Crystal	Symmetry	System	experiment	Theory	Theoretical largest spacing between adjacent energy levels near the Fermi level [eV]	Theoretical E_gap (HOMO-LUMO) [eV]
ordered In0.875Al0.125P0.5As0.5	Cm, monoclinic	Sb_P (site 2 of 4), 1/12 substitution	-	B1WC	0.904	0.904
Ag3PSe4	Pmn21	-	-	WC	0.423	0.423
ordered ZnS0.125Se0.875	R3m, rhombohedral	S_Se (q = 0) (site 1 of 7), 48 atoms per supercell	-	DFT-HSE06	2.347	2.347
Al3BP2As2	Pmm2, orthorhombic	Se_P (next to 4 Al), 1/18 substitution	-	DFT (LDA)	0.685	0.000
KICl2	C2/c, monoclinic	K_i (q = 0), 32 atoms per supercell	-	DFT (LDA)	1.575	0.000
TiPdPb	F-43m	Sb substituting for Pb, 1 in 8	-	DFT-PBEsol	0.404	0.000
In3NP2	Cm, monoclinic	-	-	HISS	0.585	0.585
In4Ga3As7	Cm	Hg substituting for In (site 3 of 4), 1 in 12	-	DFT-HSE06	0.360	0.000
AgBiW2O8	C2/m, monoclinic	-	-	DFT-HSE06	3.911	3.911
Hf2ZrS3Se3	R3, rhombohedral	vanadium-on-Zr substitution, 1/4 substitution	-	r²SCAN+rVV10	0.428	0.255
stannite-type Cu2ZnSnSe4	-	As_Cu, 1/10 substitution	undoped Cu2ZnSnSe4 (tetragonal, I-4): band gap = 1.0 eV	DFT-HSE06	0.682	0.000
Mg2Zn5S7	R3m, rhombohedral	Cd_Mg (site 2 of 2), 1/6 substitution	-	DFT-HSE06	3.418	3.418